First-principles data

Calculations on PdNiGe [P4/nmm] with AM05 yield a mean density of states in a window of roughly ±0.2 eV centred on E$_F$ of 0.165 states/eV per atom. Experiment gives unstrained GeS2 (phase not stated) a band gap of 3.4 eV. With HISS, we obtain for GeS$_2$ [I$\bar{4}$2d, No. 122] (+2.4% (110) biaxial strain) a calculated energy gap of 4.36 eV. Calculations on SrMg$_2$Bi$_2$ [I4/mmm, No. 139] (-1% (001) biaxial strain) with PBEsol yield a lowest zone-center optical phonon frequency (negative if imaginary) of 59.39 cm^-1. Calculations on Pb2CaSnTe4 [P2/m] with PBEsol yield a D$_{calc}$ of 6.928 g/cm³, a mean NN distance of 3.171 Å, a cell parameter a of 7.817 Å, a lattice constant b of 4.502 Å, a unit cell dimension c of 7.826 Å and an angle β between the conventional lattice vectors a and c of 109.4 deg. Calculations on Sn$_5$SSe$_3$Te [R3m, No. 160] with r2SCAN yield a lowest zone-center optical phonon frequency (negative if imaginary) of 29.97 cm^-1. With PBEsol+DMFT, we obtain for Rh$_2$In$_2$Sn [P$\bar{3}$m1, No. 164] a largest local d moment surviving at long times in the paramagnet of 0.049 Bohr magnetons, a largest instantaneous d-shell moment m$_{inst}$ of 1.133 Bohr magnetons and a quasi-particle mass in units of the bare band mass of 1.078. Calculations on Sr$_2$CuGe [Amm2, No. 38] with HSE06 yield a mean density of states in a window of roughly ±0.2 eV centred on E$_F$ of 0.496 states/eV per atom and an average band velocity magnitude at E$_F$ of 4.115 10⁵ m/s. Experimentally, CuTlSe2 (I-42d) has a formation enthalpy of -97.2 kJ/mol (298 K, EMF). With r2SCAN, we obtain for CuTlSe$_2$ [I$\bar{4}$2d, No. 122] a ΔH$_f$ of -0.30 eV/atom.